* Al₃Cu₂ (space group P3̄m1, trigonal), oxygen interstitial defect (Oᵢ): RPBE + defect scattering theory (remark: not checked against measurements) residual resistivity in the dilute limit (averaged over directions) 16.4 μΩ cm per at.%
* structure consisting of two bcc W(110) leads separated by 7 monolayers of bcc Ta(110), stacking listed from the bottom, up to 2.7% strain, close-packed rows aligned: PBEsol + Landauer transport (remark: the same calculation in r2SCAN missed its lab check on sharp joins of pure metals; an idealized interface) specific resistance 1.14 fΩ m², mean electron reflection probability 49.9 %, Landauer conductance per area 0.4389 ×10¹⁵ S/m²
* interstitial-type O defect near the boundary of non-crystalline Al₂O₃ on non-crystalline InGaZn₄O₇, 5.4 Å from interface 2 in a-Al₂O₃, bonded to 1 O for q = +2 and to 4 Al for q = -2: HSE06 (remark: one site in one model; the defect moves or rebonds away from this site) net spin moment (charge state 0) 0.00 μB, length of the O atom's shortest bond, to Al (charge state 0) 1.75 Å, intrinsic atomic orbital (IAO) charge of the O atom (charge state 0) -0.90 e
* alpha-aluminum(III) oxide (space group R3̄c, rhombohedral), phosphorus at the oxygen position (P(O)), charge -1, C2 symmetry, atom: the defect's P, with 4 Al as neighbours: r2SCAN on-site force constant (stiffest axis, with all other atoms held) 47.5 eV/Å², on-site force constant (middle axis, with all other atoms held) 34.5 eV/Å², on-site force constant (softest axis, with all other atoms held) 13.9 eV/Å²
* CHC(C)O* → CCO* + CH* on Rh(211): rev-vdW-DF2 (remark: not checked against measurements) reaction energy (each species adsorbed separately) -0.44 eV
* diamond cubic Si (space group Fd-3m), Mn on Si's site, charge +1, spin 1, about Td symmetry, nucleus: Si with 4 Si at 2.36 Å, 7.69 Å from the atom with the most spin, mean of 12 alike: HSE06 (remark: may be spin-contaminated; the isotropic part lacks core polarization) isotropic ²⁹Si hyperfine coupling a 1.23 MHz, axial ²⁹Si hyperfine coupling b (A∥ = a + 2b) 0.79 MHz
* NiNbTe₅ (space group Cmcm, orthorhombic), structure optimized with r2SCAN, axes chosen so that c > b > a: PBEsol (remark: without dispersion, so weakly bound layers or chains may lie too far apart) mean Fermi velocity 6.07 ×10⁵ m/s
* fluorinated β-Ga₂O₃(010) with 11.6 F/nm², reaction Ga* + 3 F* + 2 Htfac(g) → Ga vacancy + GaF(tfac)2(g) + 2 HF(g) (tfac = trifluoroacetylacetonate) at a top Ga atom (originally bonded to 3 F and 2 O), 1.37 nm² slab cell: r2SCAN+rVV10 (remark: this method missed its lab check on which materials etch; the surface is metastable, as it has a lower form) overall reaction energy per atom removed 3.90 eV
* 3C-SiC (F-43m) with Te on 3.12% of the C sites (1.5×10²¹ cm⁻³), periodic array of neutral dopants, at the undoped r2SCAN lattice, no spin-orbit coupling: TASK on r2SCAN geometries (remark: not checked against measurements) shift of the valence band edge on doping (aligned at the host's cores) 0.060 eV, spectral weight kept by the valence band edge 88 %, share of the valence band edge on Te 11 %, shift of the conduction band edge on doping (aligned at the host's cores) -0.275 eV, spectral weight kept by the conduction band edge 97 %, share of the conduction band edge on Te 4.3 %
* dissociative attachment process e + BiH₃ → H⁻ + BiH₂ in the gas phase: PBE0-D3(BJ)//ωB97X-D3(BJ) (remark: not checked against measurements) thermochemical threshold energy at 0 K 1.84 eV
* the gas-phase ion-pair formation e⁻ + Zr(NH2)(NMe2) → Zr(NMe2)⁺ (rearranged) + NH2⁻ + e⁻: CCSD(T)//ωB97X-D3(BJ) (remark: not checked against measurements; a ground state's spin is unsure) thermochemical threshold energy at 0 K 9.36 eV
* α-cristobalite SiO2(101) with 4.9 single silanols per nm², etch step (*O)HfF3 + HF(g) + H2O(g) → *OH + HfF4(g) + H2O(g) (HF breaking the last Hf-O back bond, with H2O as the proton's relay; once the site has reacted with 2 HF; Hf in place of the reacting Si atom; the site also has a dative bond to *OH), 1.63 nm² cell: r2SCAN+rVV10 (remark: a lower adsorbed state, with the proton already passed, may exist; the reference surface relaxed to a lower form) zero-point correction to the co-adsorption energy of both molecules before reaction 0.20 eV
* (001) SnF₄ surface, reaction Sn(NH3)* + 4 F* → Sn vacancy + SnF4(NH3)(g) at a top Sn atom (originally bonded to 6 F), 1.65 nm² slab cell: RPBE//r2SCAN+rVV10 (remark: not checked against measurements) desorption energy of the etch product 1.86 eV
* Pca2_1 ZrO₂ (011) slab in vacuum (8 cation layers), P ∥ c, 2 × (O → 2 F) per face, 38 Å² cell: one-shot HSE06 on r2SCAN+rVV10 orbitals and geometries (remark: not checked against measurements; includes the effect of the field from its faces' net charge; it may have no barrier to the lower form; only metastable) excess energy per surface area (mean of both faces, relative to the crystal and free HF and H2O at 0 K) -0.371 J/m², energy relative to the bulk monoclinic (P21/c) phase and free HF and H2O at 0 K -47.2 meV per cation
* unpassivated clean GaN(112̄0) surface, neutral Al atom on Ga's site, in-plane supercell area 1.14 nm²: RPBE//r2SCAN+rVV10 (remark: r2SCAN+rVV10 missed its lab check) segregation energy from the fifth atomic layer to the top atomic layer (negative if favourable) 0.39 eV, segregation energy from the fifth atomic layer to the second atomic layer (negative if favourable) -0.01 eV, segregation energy from the fifth atomic layer to the third atomic layer (negative if favourable) 0.02 eV, segregation energy from the fifth atomic layer to the fourth atomic layer (negative if favourable) -0.01 eV
* polar orthorhombic (Pca21) HfO2 with Gd on 6.25% of the cation sites and compensating vacancies on 1.56% of the O sites, (001) film at +2% biaxial strain, one quasi-random Hf30Gd2O63 cell: PBEsol (remark: not checked against measurements) lattice constant a 5.352 Å, lattice constant b 5.137 Å, lattice constant c 5.014 Å
* diffusion of the Si self-interstitial along the coincidence interface of Si-terminated CoSi2(111) with β-Si3N4(0001), 4:1 supercell match, relative rotation 0°, with the strain (-1.2% and -1.2%) applied to Si₃N₄: PBEsol (remark: the same calculation in r2SCAN missed its lab check; an idealized interface; the defect's lowest form includes an antisite, and might come apart) segregation energy from the same defect in bulk CoSi2 (negative if bound) -0.66 eV
* F⁻-induced Si–N bond scission in Si(NH₂)₂F-NHSiH₃ (a cluster representing silicon nitride) in water, no further explicit waters, etchant at 1 mol/L, associative path: ωB97M-V/SMD//B3LYP-D4 (remark: this method missed its lab check; with so few waters the separated reactants lie too high, so the etchant seems too reactive) electronic energy of the reactant complex relative to the separated reactants -26.7 kJ/mol, electronic energy of the first transition state relative to the separated reactants (Si-F forms) -14.2 kJ/mol, electronic energy of the intermediate relative to the separated reactants (adduct) -92.3 kJ/mol, electronic energy of the second transition state relative to the separated reactants (Si-N breaks) 51.0 kJ/mol, electronic energy of the product complex relative to the separated reactants 22.5 kJ/mol
* a-InGaZnO (In:Ga:Zn = 10:1:1), O atom (bonded to 4 In; 2.69 Å from the defect) at an O vacancy holding one H (charge +1; as H on metal; the missing O was bonded to 4 In; nearest metals In at 2.1 Å, In at 2.2 Å, In at 2.3 Å, In at 2.6 Å and In at 3.5 Å): r2SCAN (remark: such values missed their lab check; a learned potential made the glass) quadrupole coupling C_Q of ¹⁷O 2.27 MHz, field-gradient asymmetry η 0.75
* F on O's site in amorphous In-Ga-Zn oxide (In:Ga:Zn = 1:4:1), charge +1, as a fluoride ion, with F bonded to Ga at 1.98 Å, Ga at 2.15 Å: r2SCAN (remark: a learned potential made the glass) highest harmonic wavenumber of the defect's atoms, with the host held 327 cm-1, Bader charge of that F -0.80 e
* HfC (hafnium(IV) carbide) (space group Fm3̄m, cubic), Cuᵢ migration: r2SCAN Bader charge of Cu (in the lowest state) 0.09 e, magnetic moment of Cu (in the lowest state) 0.0 μB, relaxation volume (in the lowest state) 16.1 Å³, shortest Cu-C distance (in the lowest state) 2.04 Å, shortest Cu-Hf distance (in the lowest state) 2.29 Å
* Cu (space group Fm-3m), Ir on Cu's site at the 1/2⟨110⟩ edge dislocation, Burgers vector 1/2⟨110⟩, line along ⟨112⟩, glide plane (111), one defect per 8.7 Å of line: PBEsol (remark: the same calculation in r2SCAN missed its lab check) binding energy to the dislocation (positive if they attract) 0.07 eV
* ScCp2Cl dechlorination (ScCp2Cl* + Al(CH₃)₂* → ScCp2* + Al(CH₃)₂Cl*) over Al/Sc-terminated Al₃Sc(111): r2SCAN+rVV10//rev-vdW-DF2 (remark: this method puts whole depositions too far uphill) reaction energy (each species adsorbed separately) 0.20 eV
* AlN(0001) with 3/4 ML NH₂ and 1/4 ML NH₃ on the top-layer Al atoms, reaction N-H* + MoCp2H2 → N-MoH2(C5H5)* + CpH (MoCp2H2 = bis(cyclopentadienyl)dihydridomolybdenum), 1.00 nm² supercell, gas pressure 10 Pa: transition-state theory on optB88-vdW//r2SCAN+rVV10 (remark: r2SCAN+rVV10 missed its lab check on sticking probabilities; other bonds change too; the polar slab has an unscreened field) log10 of the net rate per site in s⁻¹, ignoring competing reactions (150 °C) -27.8, log10 of the net rate per site in s⁻¹, ignoring competing reactions (250 °C) -22.6, log10 of the net rate per site in s⁻¹, ignoring competing reactions (350 °C) -19.0, log10 of the net rate per site in s⁻¹, ignoring competing reactions (450 °C) -16.4
* B-substituted wurtzite AlN (6.25% cation-site substitution), fully relaxed, single Al₄₅B₃N₄₈ SQS, single domain: r2SCAN+rVV10 (remark: this method missed its lab check) piezoelectric constant d33 4.7 pm/V, piezoelectric constant d31 -1.9 pm/V, piezoelectric constant d15 -2.0 pm/V, piezoelectric constant d33,f of a clamped film (along c) 3.61 pm/V
* a-InGaZnO (In:Ga:Zn = 1:2:1), O atom (neighbours Ga at 1.84 Å (which has 4 O), Ga at 1.92 Å (4 O), Zn at 2.02 Å (4 O); 2.56 Å from the defect) at interstitial H (charge 0; as H on metal; nearest metals Zn at 1.7 Å, Ga at 2.5 Å, Ga at 2.8 Å, Ga at 2.9 Å and In at 2.9 Å): HSE06 on r2SCAN geometries (remark: a learned potential made the glass; this form is never the stable one in HSE06) net s spin on the atom (in its PAW sphere) 0.003 electrons, net p spin on the atom (in its PAW sphere) 0.051 electrons
* layer of adsorbed CH₃ on Si/Ti-terminated C54-phase TiSi₂(131) (lattice parameters a < b < c), slab cell with a surface area of 1.11 nm²: rev-vdW-DF2 work function (0.9 per nm²) 4.18 eV, mean Bader charge per adsorbate (0.9 per nm²) -0.68 e, work function (2.7 per nm²) 3.89 eV, mean Bader charge per adsorbate (2.7 per nm²) -0.69 e, work function (5.4 per nm²) 3.49 eV, mean Bader charge per adsorbate (5.4 per nm²) -0.70 e
* Pt (platinum) (space group Fm3̄m, cubic), freestanding NW (wire axis ∥ [100], D = 1.01 nm), 21 atoms/cell, 300 K, I ∥ wire axis: RPBE on rescaled PBEsol geometries (remark: not checked against measurements) ballistic conductance (Fermi level shifted by -0.2 eV) 12.0 G₀, ballistic conductance (Fermi level shifted by -0.1 eV) 13.2 G₀, ballistic conductance (Fermi level shifted by +0.1 eV) 11.5 G₀, ballistic conductance (Fermi level shifted by +0.2 eV) 9.30 G₀
* phosphosilicate glass with one P to eight Si (modelled as Si32P4O74), reaction Si-O + HCl → Si-Cl + H-O of one molecule with one Si-O bond, at one 1.63 Å bond picked for a low product, with the attacked Si bonded to 4 O, and the leaving O to 2 Si at an angle of 137° to the bond: r2SCAN+rVV10 (remark: barely checked against measurements; the glass is a bond-switching model; probably about 0.2 eV too low, to judge by coupled cluster on molecules) transition-state energy (relative to the free gas and the empty glass) 2.19 eV
* atomic fluorine adsorbed on iridium (211) with fluorine preadsorbed at 14.6 atoms/nm², slab cell with a surface area of 1.09 nm²: optB88-vdW//rev-vdW-DF2 (remark: the same calculation in rev-vdW-DF2 missed its lab check on clean surfaces; the layer rearranges into a higher form than its reference, and a lower one may exist; the layer has a lower arrangement that the search missed) adsorption energy (negative if bound) -2.76 eV, change in adsorption energy from the clean surface (positive if weaker) 1.46 eV
* amorphous InGaZnO₄ quenched at 270 K/ps, O atom (bonded to 1 Ga and 3 Zn at 1.91 to 2.12 Å), quenched structure 2, no defects: LAK on r2SCAN geometries (remark: such values missed their lab check; a learned potential made the glass) quadrupole coupling C_Q of ¹⁷O 2.86 MHz
* amorphous WO₃ with 4.1 OH/nm² (model of the native oxide on W), reaction OH* + BuPO3H2 → O2P(OH)Bu* + H2O (BuPO3H2 = butylphosphonic acid), in-plane cell area 1.46 nm²: rev-vdW-DF2//r2SCAN+rVV10 (remark: not checked against measurements; one patch of a glass that a learned potential made) reaction energy (from the separated reactants to the separated products) -1.09 eV